With r2SCAN-D4//ωB97X-D3(BJ), we obtain for the gas-phase ion-pair formation e⁻ + Ir(chd) → Ir⁻ + chd⁺ + e⁻ (chd: 1,3-cyclohexadiene) (remark: not checked against measurements) a thermochemical reaction threshold ΔE(0 K) of 8.78 eV.

Calculations on the gas-phase ion-pair formation e⁻ + AsCl2(NEtMe) → AsCl2⁻ + NEtMe⁺ (rearranged) + e⁻ with PBE0-D3(BJ)//ωB97X-D3(BJ) (remark: not checked against measurements; a ground state's spin is unsure) yield a thermochemical reaction threshold ΔE(0 K) of 6.06 eV.

Calculations on the gas-phase dissociative ionization e⁻ + SiH3Me → SiH3⁺ + CH3 + 2 e⁻ with CCSD(T)//ωB97X-D3(BJ) (remark: not checked against measurements) yield a thermochemical reaction threshold ΔE(0 K) of 11.82 eV.

Calculations on the gas-phase dissociative electron attachment e⁻ + AsHMe2 → AsHMe⁻ + CH3 with PBE0-D3(BJ)//ωB97X-D3(BJ) (remark: not checked against measurements) yield a thermochemical reaction threshold ΔE(0 K) of 1.83 eV.

With CCSD(T)//ωB97X-D3(BJ), we obtain for the gas-phase ion-pair formation e⁻ + BiH → Bi⁺ + H⁻ + e⁻ (remark: not checked against measurements; an atom's spin-orbit lowering may be too small) a thermochemical reaction threshold ΔE(0 K) of 8.70 eV.

Calculations on the AlCl₃⁻/AlCl₃(py) DEA channel (gas phase, intact pyridine as the neutral fragment) (py: pyridine) with B2GP-PLYP-D3(BJ)//ωB97X-D3(BJ) (remark: not checked against measurements) yield a thermochemical reaction threshold ΔE(0 K) of 0.48 eV.

Calculations on the OH⁻ + CF₃CH₂ fragmentation channel in DEA to gaseous CF₃CH₂OH (parent molecule: 2,2,2-trifluoroethanol) with CCSD(T)//ωB97X-D3(BJ) (remark: not checked against measurements) yield a thermochemical reaction threshold ΔE(0 K) of 2.24 eV.

With ωB97M-V//ωB97X-D3(BJ), we obtain for the gas-phase ion-pair formation e⁻ + SiH(NHtBu)2 → Si(NHtBu)2⁺ + H⁻ + e⁻ (remark: not checked against measurements) a thermochemical reaction threshold ΔE(0 K) of 8.27 eV.

Calculations on the gas-phase dissociative electron attachment e⁻ + SiH3(NHtBu) → SiH2(NHtBu)⁻ + H with B2GP-PLYP-D3(BJ)//ωB97X-D3(BJ) (remark: not checked against measurements) yield a thermochemical reaction threshold ΔE(0 K) of 2.76 eV.

Calculations on the gas-phase dissociative ionization e⁻ + AlCl2(dmae) → AlCl(dmae)⁺ + Cl + 2 e⁻ (dmae: 2-dimethylaminoethoxo) with r2SCAN-D4//ωB97X-D3(BJ) (remark: not checked against measurements) yield a thermochemical reaction threshold ΔE(0 K) of 11.01 eV.

Calculations on the gas-phase ion-pair formation e⁻ + Pt(C2H4)(CO)2 → Pt(C2H4)(CO)⁻ + CO⁺ + e⁻ with B2GP-PLYP-D3(BJ)//ωB97X-D3(BJ) (remark: not checked against measurements) yield a thermochemical reaction threshold ΔE(0 K) of 14.75 eV.

Calculations on the gas-phase dissociative ionization e⁻ + CH2FO → HCHO⁺ + F + 2 e⁻ (parent molecule: fluoromethoxy radical) with B2GP-PLYP-D3(BJ)//ωB97X-D3(BJ) (remark: not checked against measurements) yield a thermochemical reaction threshold ΔE(0 K) of 12.60 eV.

Calculations on dissociative electron ionisation of an isolated WO₂Br₂ molecule into WO₂Br⁺, atomic bromine and 2 outgoing electrons with B2GP-PLYP-D3(BJ)//ωB97X-D3(BJ) (remark: not checked against measurements) yield a thermochemical reaction threshold ΔE(0 K) of 13.26 eV.

Calculations on the gas-phase dissociative electron attachment e⁻ + SiMe2F → SiMe2 + F⁻ with r2SCAN-D4//ωB97X-D3(BJ) (remark: not checked against measurements) yield a thermochemical reaction threshold ΔE(0 K) of 2.49 eV.

Calculations on the gas-phase dissociative ionization e⁻ + HfFCl3 → HfCl3⁺ + F + 2 e⁻ with ωB97M-V//ωB97X-D3(BJ) (remark: not checked against measurements) yield a thermochemical reaction threshold ΔE(0 K) of 14.63 eV.

Calculations on the gas-phase dissociative ionization e⁻ + W(CF3)F5 → WF5 + CF3⁺ + 2 e⁻ with ωB97M-V//ωB97X-D3(BJ) (remark: not checked against measurements) yield a thermochemical reaction threshold ΔE(0 K) of 10.61 eV.